Calculated properties

When the reaction [C5H7O2]* + MoCl5 → Cl* + [C5H7O2]MoCl4* at a full inhibitor layer of acetylacetone (enol) (bound by Hacac → C5H7O2* + ½ H2; 2.7 per nm²) on clean (0001) surface of cobalt (1.47 nm² periodic slab model) is calculated with rev-vdW-DF2//r2SCAN+rVV10 (remark: not checked against measurements), the reaction energy before product desorption, relative to the separated reactants is -1.18 eV.
When CHCHO* → HCO* + CH* on Mo(110) is calculated with RPBE//rev-vdW-DF2 (remark: not checked against measurements), the energy of reaction with all species adsorbed separately is -0.53 eV.
We ran r2SCAN+rVV10//rev-vdW-DF2 on H2O(a) + I(a) → HI(a) + OH(a) on NbSi2(10-12) (Si-terminated) (remark: not checked against measurements) and found that its energy of reaction with all species adsorbed separately is 0.58 eV.
When the CH3CHC(O)CHCHCHCH + O → CH3CHC(O)CHCHCHC + OH reaction with all species adsorbed on Rh(111) is calculated with r2SCAN+rVV10//rev-vdW-DF2 (remark: not checked against measurements; the slab's lower magnetic state isn't used), the energy of reaction with all species adsorbed separately is 0.14 eV.
When CO2* dissociation to CO* + O* on the CoSi2(110) surface exposing both Co and Si is calculated with r2SCAN+rVV10//rev-vdW-DF2 (remark: not checked against measurements), the energy of reaction with all species adsorbed separately is -1.50 eV.
We ran optB88-vdW//r2SCAN+rVV10 on the reaction [C6H6N]* + Ru(PhEt)(Et-chd) → [C6H6N]Ru(PhEt)* + Et-chd (Ru(PhEt)(Et-chd) = (1-ethyl-1,4-cyclohexadiene)(ethylbenzene)ruthenium) at a full inhibitor layer of aniline (bound by aniline → C6H6N* + ½ H2; 4.5 per nm²), less one molecule per cell, on TiN (100), bare (1.78 nm² periodic slab model) (remark: not checked against measurements) and found that its reaction energy before product desorption, relative to the separated reactants is 0.32 eV and its overall energy change of reaction from isolated reactants to isolated products is 1.10 eV.
When the reaction COOH* → CO* + OH* on Al/Sc-terminated Al3Sc(111) is calculated with optB88-vdW//rev-vdW-DF2 (remark: not checked against measurements), the energy of reaction with all species adsorbed separately is -1.18 eV.
When the splitting of Ti(C2H4)F3* into TiF3* and C2H4* on the Al3Ti(110) surface with aluminum as the outermost layer is calculated with RPBE//rev-vdW-DF2 (remark: this method puts whole depositions too far uphill), the energy of reaction with all species adsorbed separately is 0.69 eV.
When CH3CH2CH3* dissociation to CH3CHCH3* + H* on the NiSi(111) surface exposing both Ni and Si is calculated with RPBE//rev-vdW-DF2 (remark: not checked against measurements), the energy of reaction with all species adsorbed separately is -0.62 eV.
When the CH3C(CH2)NC(CH3)NC(CH2)CH2 + O → CH3C(CH)NC(CH3)NC(CH2)CH2 + OH reaction with all species adsorbed on Cu(111) is calculated with rev-vdW-DF2 (remark: not checked against measurements), the energy of reaction with all species adsorbed separately is -0.17 eV.
We ran optB88-vdW//r2SCAN+rVV10 on the reaction O-H* + SiMe(NMe2)3 → O-SiMe(NMe2)2* + HNMe2 (SiMe(NMe2)3 = tris(dimethylamino)(methyl)silane) on a-HfO2 (6.7 OH/nm²) (1.19 nm² periodic slab model) (remark: not checked against measurements; one patch of a glass that a learned potential made) and found that its reaction energy before product desorption, relative to the separated reactants is -1.77 eV, its overall energy change of reaction from isolated reactants to isolated products is -1.12 eV, its reaction energy including product desorption, relative to the separated reactants, with the surface annealed is -1.25 eV and its E_des of the gaseous product is 0.65 eV.
When the reaction O-H* + MoO2Cl2 → O-MoO2Cl* + HCl at a full inhibitor layer of butyltrihydroxysilane (bound by Si(nBu)(OH)3 + H* → SiC4H11O2* + H2O; 2.8 per nm²) on a-SiO2 (4.1 OH/nm²) (1.45 nm² periodic slab model) is calculated with HSE06-D3(BJ)//r2SCAN+rVV10 (remark: not checked against measurements; one patch of a glass that a learned potential made; the slab has a lower form), the reaction energy before product desorption, relative to the separated reactants is 0.10 eV.
When CH2CH* → C2H2* + H* on the Mo/N-terminated β-Mo2N(001) surface is calculated with rev-vdW-DF2 (remark: not checked against measurements), the energy of reaction with all species adsorbed separately is -0.04 eV.
When the reaction MoO2Cl2 → MoO2Cl* + Cl* at a full inhibitor layer of bis(dimethylamino)dimethylsilane (bound by SiMe2(NMe2)2 → SiC6H17N2* + ½ H2; 1.9 per nm²) on bare Ru(0001) (1.57 nm² cell) is calculated with r2SCAN+rVV10 (remark: not checked against measurements; the inhibitors move aside, over an unknown barrier), the reaction energy before product desorption, relative to the separated reactants is -2.94 eV.
We ran rev-vdW-DF2//r2SCAN+rVV10 on the reaction SiMe3(NMe2) → C5H14NSi* + H* (by C-H scission, on the surface's metal atoms; SiMe3(NMe2) = (dimethylamino)trimethylsilane) on (2×1) oxygen-covered W(110) surface (½ ML in threefold sites) (1.13 nm² periodic slab model) (remark: not checked against measurements) and found that its E(adsorbed products) − E(separated reactants), with the surface annealed is -0.52 eV.
When the dissociation of Al(Me-amd)I* into Al(Me-amd)* and I* on Al/Co-terminated CoAl(110) (Me-amd: N,N'-dimethylacetamidinate) is calculated with optB88-vdW//rev-vdW-DF2 (remark: this method puts whole depositions too far uphill; a bond is so stretched that an adsorbate may be little more than its pieces), the energy of reaction with all species adsorbed separately is -0.02 eV.
We ran rev-vdW-DF2//r2SCAN+rVV10 on the ligand transfer F* + AlCl(CH3)2 → Cl* + AlF(CH3)2, which hands Cl to a top Al atom (originally bonded to 3 O and 3 F; already with 2 Cl in place of as many F) on surface-fluorinated α-Al2O3(0001), 15.3 F nm⁻² (in-plane supercell area: 1.37 nm2) (remark: not checked against measurements; a surface atom is also pulled from its site; the product has a lower form) and found that its ΔE_r from isolated reactants to desorbed products is 1.35 eV and its desorption energy of the volatile product is 1.44 eV.
We ran rev-vdW-DF2 on r2SCAN+rVV10 geometries on the reaction Si-N + HBr → Si-Br + H-N of one molecule with one Si-N bond in a-SiN:H with 20 at.% H (Si44N62H26 model) (lowest value found among bonds of this type) (remark: the same calculation in r2SCAN+rVV10 missed its lab check on reaction energies; the glass is a bond-switching model; includes a lasting rearrangement of the glass) and found that its ΔE_rxn (vs. free molecule + empty glass, negative = favourable) is -1.03 eV.
When the reaction N-H* + Hf(NMe2)4 → N-Hf(NMe2)3* + HNMe2 (Hf(NMe2)4 = tetrakis(dimethylamido)hafnium) at a full inhibitor layer of HCOOH (bound by HCOOH + NH2* → CHO2* + NH3; 4.3 per nm²) on a-Si3N4 with 4.3 NH2/nm² and 4.3 NH/nm² (1.16 nm² periodic slab model) is calculated with HSE06-D3(BJ)//r2SCAN+rVV10 (remark: not checked against measurements; its edge-sharing tetrahedra may be unusually reactive; one patch of a glass that a learned potential made; the slab has a lower form), the reaction energy before product desorption, relative to the separated reactants is -1.28 eV.
We ran HSE06-D3(BJ)//r2SCAN+rVV10 with a CCSD(T) cluster correction on the etch step F(g) → F (on the site's own Si), with the surface's Si-Si parted (the first reaction of F• near the Si-Ge back bond of (*Ge)(*Si)SiF2; once the site has reacted with 1 F2) on Si0.5Ge0.5(100)-(2×1), with one F on each dimer atom (at a site where one Si atom starts bonded to F at 1.59, F at 1.59, Si at 2.34, Ge at 2.38 Å, 1.22 nm² cell) (remark: not checked against measurements; one random arrangement of the alloy) and found that its E(product) − E(separated reactants) is -3.94 eV.
We ran rev-vdW-DF2 on the reaction SiCH3* + H* → CH4* + Si* on Si-terminated hexagonal MoSi2(10-11) (remark: not checked against measurements) and found that its energy of reaction with all species adsorbed separately is 0.43 eV.
We ran rev-vdW-DF2 on r2SCAN+rVV10 geometries on the reaction B-C + HF → B-F + H-C of one molecule with one B-C bond in amorphous SiBCN with 8 at.% H (Si28B24N54C8H10 model) (lowest value found among bonds of this type) (remark: the same calculation in r2SCAN+rVV10 missed its lab check on reaction energies; the glass is a bond-switching model; this glass's gap and easiest reactions may be those of defects) and found that its ΔE_rxn (vs. free molecule + empty glass, negative = favourable) is -2.11 eV.
When CH3CO* → CH3C* + O* on Ir(111) is calculated with optB88-vdW//rev-vdW-DF2 (remark: not checked against measurements), the energy of reaction with all species adsorbed separately is -0.13 eV.
When the reaction NH2* + H* → NH* + H2(g) (elimination from an adsorbed fragment; the group's H leaves with the other site's H) at two neighbouring top atoms (Al-NH2 and Al-H) on H-passivated AlN(0001), except at the reaction site (θ_H = 0.75 ML, cell area 1.00 nm²) is calculated with r2SCAN+rVV10 (remark: not checked against measurements; the surface rearranged as it relaxed), the ΔE to the non-interacting products (reaction energy) is 0.93 eV, the reaction energy, final state = products on the surface before desorption is 0.55 eV and the desorption energy of the gas-phase product is 0.37 eV.